First-principles data

At the r2SCAN level, the complex formed by interstitial oxygen and lanthanum incorporated on the aluminum sublattice (O_i–La_Al) in sapphire (Al2O3) (charge -2, atom: Al with 6 O at 1.86 to 1.92 Å, 3.3 Å from the defect) shows a ground-state q_Bader(Al) of 2.51 e and a Bader charge difference Δq of Al (defective minus pristine crystal) of 0.00 e.
At the r2SCAN on r2SCAN+rVV10 geometries level, a surface Al atom (bonded to 8 Al, and to C of the adsorbate; 0.1 Å below the adsorbate-free surface's top heavy atom; one of 3 alike) beside reacted hexafluorobutadiene (split into 2 × F (on Al) and C4F4 (on Al)) on bare Al(111) slab (coverage 0.91 per nm²) (remark: other products may be lower) shows a ground-state partial charge on Al from Bader analysis of 0.62 e, a final-state partial charge on Al from Bader analysis, including the charge of the core hole of -0.78 e and a max–min spread in initial-state Al 2p3/2 chemical shifts among like atoms of 0.09 eV.